PET-MAD-S 1.6 (machine-learned potential) gives Au2RaBr6 (Immm) (lattice parameters set to RaAu2Cl6 values) a lowest optical phonon at the zone centre (negative if imaginary) of -29.35 cm⁻¹.
HSE06 gives Pb3SnSTe3 (R3m) (+2% uniaxial strain along [0001]) a calculated band gap of 0.75 eV.
optB88-vdW gives AgLaAs (P63/mmc) a formation energy of -0.79 eV/atom.
GFN1-xTB (tight binding) predicts that Pb4MgTeSe4 (I4/m) (on the lattice of Pb4CdTeSe4) has a lowest optical phonon at the zone centre (negative if imaginary) of -45.66 cm⁻¹.
HISS gives MnZnCl2 (C2/m) (on the lattice of MnHgCl2) a magnetic moment of 0.00 μB/atom.
PBEsol predicts that Zn4Cd2MgO7 (Cm) (-1% equibiaxial strain in (001)) has a lowest optical phonon at the zone centre (negative if imaginary) of 46.91 cm⁻¹.
BEEF-vdW gives ZnCaBaCs2Se4 (Cm) (ε_biax = +3% in the (010) plane, all other strains zero) an energy relative to the unstrained cell of 6.752 meV/atom and a mean in-plane stress, positive in tension of 0.899 GPa.
LDA predicts that MoTi2Hf (Immm) (lattice parameters set to HfTi2Cr values) has a density of states within about 0.2 eV of the Fermi level of 1.115 states/eV per atom and a mean Fermi velocity of 3.195 10⁵ m/s.